Si3CGe2 (I-4m2), -3.6% uniaxial strain along [110], other dimensions held; HSE06; energy difference ΔE with respect to the unstrained lattice 13.39 meV per atom; longitudinal stress in uniaxial tension (+) or compression (−) -7.061 GPa
Ti2NbAu (P4/mmm), on the lattice of Zr2NbAu; r2SCAN (remark: doubtful; without LO-TO splitting); highest optical phonon frequency at Γ 202 cm^-1
NaSr2LaSe4 (P2/m); PBEsol; K$_{0}$ 45 GPa
Ni$_{5}$Sn (Cmmm, No. 65); PET-OMat-S (machine-learned potential) (remark: without LO-TO splitting); highest optical phonon frequency at Γ 260 cm^-1
cubic Hf$_{3}$N$_{4}$; PBEsol; formation energy per atom -1.71 eV per atom
CsKAuP (P2$_{1}$/m, No. 11), 4 GPa; B3LYP; calculated direct gap E$_{g}$,dir 1.829 eV
RuAuZn2 (P4/mmm); PBEsol; C13 156.7 GPa; C33 212.5 GPa; C44 105.5 GPa; polarization-averaged intraband plasma energy 5.035 eV; bare in-plane plasma frequency ω$_{p}$,ab 5.495 eV; ħω_p,c 3.959 eV
Ba3Li2Zn (P4/mmm); r2SCAN+D4; formation energy per atom -0.04 eV per atom
Y$_{3}$Sc$_{2}$Ga$_{2}$N$_{7}$ (R$\bar{3}$m, No. 166); PBEsol; volume 12.0 Å^3/atom
Cs$_{2}$SN$_{2}$ (R$\bar{3}$m, No. 166); r2SCAN; volume 29.1 Å^3/atom
Ba$_{2}$SnPbO$_{6}$ (C2/m, No. 12), uniaxial [100] strain of +1%; PBEsol; lowest optical-branch frequency at the BZ center (negative for an imaginary mode) 44.82 cm^-1
Fr2CsScF6 (I4/m); r2SCAN; orientationally averaged electronic relative permittivity ε$_{r}$,∞ 2.330; direction-averaged n(0) 1.526; double refraction (n$_{e}$ − n$_{o}$) 0.005
SiH3Br (Cmc21), at 4 GPa; HSE06+D3; volume 13.7 Å^3/atom
SrCdSn$_{2}$O$_{6}$ (R3, No. 146); r2SCAN+D3(BJ)-ATM; volume 13.7 Å^3/atom
NaAlTe$_{2}$ (R$\bar{3}$m, No. 166); MS-B86bl; hole conductivity effective mass (directional harmonic mean) 0.394 m₀
RbLiH$_{2}$Cl$_{4}$ (I422, No. 97); r2SCAN (remark: doubtful); hole conductivity effective mass (directional harmonic mean) 1.366 m₀
LaAg$_{2}$Al$_{2}$ (I4/mmm, No. 139); SCAN+rVV10; formation energy per atom -0.45 eV per atom
Zn$_{2}$Ge$_{2}$P$_{2}$SbAs (P1, No. 1), biaxial ε$_{∥}$ = +1.6%, (001) plane; HSE06; calculated band gap 1.05 eV
Cs2CdZnF6 (Fm-3m); CAM-B3LYP; G$_{Hill}$ 31.98 GPa; E$_{VRH}$ 83.24 GPa; C11 108.6 GPa; C12 50.41 GPa; C44 34.05 GPa; highest zone-center phonon frequency of the computed cell 454.9 cm^-1
Ti4AgAl3 (I4/mmm), on the lattice of Sc4AgAl3; r2SCAN-L; near-Fermi-level density of states (DOS, window half-width ≈ 0.2 eV) 1.137 states/eV per atom
SnSi3S8 (P-4); PBEsol; G$_{Hill}$ 15.62 GPa; E$_{VRH}$ 38.22 GPa; highest zone-center phonon frequency of the computed cell 564.6 cm^-1; E$_{mix}$ (ref. SiS$_{2}$ and SnS$_{2}$, both I$\bar{4}$2d) -3.511 meV per atom; VRH Poisson's ratio 0.224; longitudinal wave speed c$_{L}$ in a polycrystal 3.992 km s⁻¹
Ba$_{2}$Ag (I4/mcm, No. 140); PET-OMat-S (machine-learned potential); formation energy per atom -0.17 eV per atom
InGa$_{2}$Al$_{2}$As$_{5}$ (I$\bar{4}$m2, No. 119), uniaxial [110] strain of +3%; HSE06; volume 24.3 Å^3/atom
RbAlBr$_{6}$ (P1, No. 1); HSE06; formation energy per atom -1.23 eV per atom